With r2SCAN+rVV10, we obtain for the (110) surface of Cu6Mn13Ga5Te24 (space group C222) a surface energy of 0.5 J/m2. Calculations on β-KSiH3 (space group Pnma) with DFT-r2SCAN yield a calculated band gap of 2.7 eV. Calculations on Bi2Ir3S2 (space group R-3m) with DFT-PBEsol yield a phonon-limited resistivity at 300 K along the best direction of 27.75 μΩ cm, a ratio of the highest to the lowest resistivity by direction of 1.16, a phonon-limited resistivity at 77 K by Ziman's formula of 6.55 μΩ cm, a rise of the phonon-limited resistivity with temperature at 300 K of 0.345 % per K, a Drude lifetime of the electrons at 300 K of 12.8 fs and a plasma energy in PBEsol of 3.54 eV. With DFT-r2SCAN, we obtain for Ca3N2 (space group Pbca) (temperature: 300) a lattice thermal conductivity in its best direction at 300 K by the Boltzmann equation in r2SCAN of 4.90 W/(m K), a mean lattice thermal conductivity with one isotope of each element at 300 K by the Boltzmann equation in r2SCAN of 4.52 W/(m K), a share of the heat-carrying phonons' scattering that is by four-phonon collisions at 300 K by the Boltzmann equation in r2SCAN of 3.0 %, a free path beyond which half of the heat is carried at 300 K by the Boltzmann equation in r2SCAN of 35.2 nm, a lattice thermal conductivity along a at 300 K by the Boltzmann equation in r2SCAN of 4.90 W/(m K) and a lattice thermal conductivity along b at 300 K by the Boltzmann equation in r2SCAN of 4.34 W/(m K). With r2SCAN+rVV10, we obtain for Sc2GeSi (space group Amm2) a shear modulus of 73 GPa and a Young's modulus of 177 GPa. Calculations on SiHBr (space group P21/m) with rev-vdW-DF2 yield a density of 2.65 g/cm³ and an energy above competing phases of 55 meV/atom. With r2SCAN, for the best-conducting or the mean polarisation, we obtain for Pr2ZnSb4 (space group P-4m2) (remark: above a zero of ε1 at 1.54 eV that is too damped to count) an energy of the lowest plasmon for the best-conducting or the mean polarisation of 14.41 eV. Calculations on Rh2RuLaSi2 (space group Imma) (spin-orbit: if heavy) with r2SCAN with the coupling to phonons yield a Sommerfeld coefficient γ in r2SCAN, with any correction for spin-orbit coupling of 7.28 mJ/(mol K²).